With DFT (PBEsol), we obtain for Ca-Si co-doped wurtzite Al$_{0.67}$Sc$_{0.33}$N with 2.08% Ca and 2.08% Si on the cation sites (stress-free, one quasi-random Al30Sc16SiCaN48 cell) (remark: the same calculation in HSE06 missed its lab check) a calculated band-gap energy (counting any defect levels) of 3.33 eV.
With HSE06 on r2SCAN+rVV10 geometries, we obtain for magnesium-doped Hf$_{0.75}$Zr$_{0.25}$O$_2$ in the polar Pca2_1 phase, Mg on 3.12% of cation sites with compensating V_O on 1.56% of O sites (stress-free, one quasi-random Hf23Zr8MgO63 cell) (remark: not checked against measurements) a calculated band-gap energy (counting any defect levels) of 5.22 eV.